With r²SCAN+rVV10 on rescaled r²SCAN geometries, we obtain for interstitial I in Mo in Im-3m (under 1 bar each of HI and H2, if no compound forms) (remark: not checked against measurements; the small cell strains the interstitial, raising its energy) a log₁₀ c$_{eq}$ (dissolved I atoms per host atom, T = 100 °C) of -153.8, a log₁₀ c$_{eq}$ (dissolved I atoms per host atom, T = 400 °C) of -87.4 and a log₁₀ c$_{eq}$ (dissolved I atoms per host atom, T = 800 °C) of -56.5.
With r²SCAN+rVV10 on rescaled r²SCAN geometries, we obtain for iodine at an interstitial site (I$_{i}$) in tantalum carbide (TaC) in Fm$\bar{3}$m (I takes a site of C and pushes that atom out, under 1 bar each of HI and H2, if no compound forms) (remark: not checked against measurements; the small cell strains the interstitial, raising its energy) a log₁₀ c$_{eq}$ (dissolved I atoms per host atom, T = 100 °C) of -196.5, a log₁₀ c$_{eq}$ (dissolved I atoms per host atom, T = 400 °C) of -111.2 and a log₁₀ c$_{eq}$ (dissolved I atoms per host atom, T = 800 °C) of -71.6.